Computed values

Q: What does r2SCAN+rVV10 give for hydroxylated monoclinic HfO2(001) (7.6 bridging OH per nm²) with adsorbed NH2 (intact molecule, surface coverage 0.95 nm^-2)?
A: The shortest bond from adsorbate N to surface Hf is 2.30 Å and the largest change in N-H bond length on adsorption is -0.008 Å.